r2SCAN+rVV10 predicts that the band of the scissor of OH2 bonded to La (one mode per cell) at the reacting site before the step La-O-H* + HfCl4 → La-O-HfCl3* + HCl (earlier: LaCp3 binds at O-H and loses Cp as CpH, then H2O replaces the grafted group's Cp with OH, releasing CpH (twice)) on α-cristobalite SiO2(101) surface with 4.9 single silanol groups per nm² (1.6 nm² cell) (remark: such values missed their lab check in r2SCAN+rVV10; other bonds also changed, which the equation doesn't show) has a wave number (harmonic) of 1644 1/cm and a harmonic frequency with H replaced by D of 1202 1/cm.